Simulation summary

| compound | case | method | remark | nearest-neighbor Ni-Ni separation around the Ni antisite [Å] | d_min(Ni-Al) at the antisite atom [Å] | Bader charge of the antisite Ni atom [e] | Hirshfeld magnetic moment of the Ni antisite [Bohr magnetons] | atomic volume of the Ni antisite from Voronoi tessellation [Å3] |
|---|---|---|---|---|---|---|---|---|
| Ni_Al at the NiAl(110)/α-quartz SiO₂(0001) coincidence interface with O-terminated SiO₂ | most stable site, antisite density one per 1.74 nm², cells matched 15:8 at the surfaces, in-plane twist 30°, SiO₂ strains 2.9% and 0.8% | DFT (r2SCAN) | an idealized interface, with no sites tried inside the SiO2; the partner has distorted | 2.32 | 2.54 | -0.41 | 0.00 | 11.1 |
| Σ5 (210)[001] symmetric tilt coincidence-site-lattice boundary in CsCl-type NiAl with Ni occupying the Al site | preferred site, one antisite in every 0.73 nm² | DFT (r2SCAN) | - | 2.53 | 2.61 | -0.62 | 0.00 | 13.3 |